First-principles data

Compound & Space group & Case & Functional & Remark & Result \\
\hline
CaAuZn2 & - & (010) film, about 10 Å thick (on the ordered crystal's own axes), with Mg for the outermost Ca & r2SCAN & doubtful & density of states within about 0.2 eV of the Fermi energy 0.464 states/eV per atom \\
monoclinic NbMoS₂Se₂ & Cm, monoclinic & isolated sheet, 1-layer-thick film & HSEsol & - & density of states within about 0.2 eV of the Fermi energy 0.329 states/eV per atom \\
tetragonal MgZrSn & P4/nmm, tetragonal & - & r2SCAN & - & density of states within about 0.2 eV of the Fermi energy 0.436 states/eV per atom \\
(110) tetragonal Hf₂ZrC₃ surface & I4/mmm, tetragonal & 9.3 Å thick layer & r2SCAN & - & density of states within about 0.2 eV of the Fermi energy 0.142 states/eV per atom \\
(001) monoclinic La₃InSn₃ surface & C2/m, monoclinic & 14.7 Å thick layer & vdW-DF-cx & - & density of states within about 0.2 eV of the Fermi energy 0.586 states/eV per atom \\
(110) inverse Heusler Mn₂CoSb surface & - & 4.2 Å thick layer & r2SCAN & - & density of states within about 0.2 eV of the Fermi energy 0.533 states/eV per atom; spin polarization around the Fermi energy -59.37 %; largest on-site spin moment 3.951 μ_B \\
(110) tetragonal Ca₄Mg₅Sc surface & P4/mmm, tetragonal & 10.7 Å thick layer & r2SCAN & - & density of states within about 0.2 eV of the Fermi energy 0.871 states/eV per atom \\
V3GaC & Cmcm & - & HSE06 & - & density of states within about 0.2 eV of the Fermi energy 0.385 states/eV per atom \\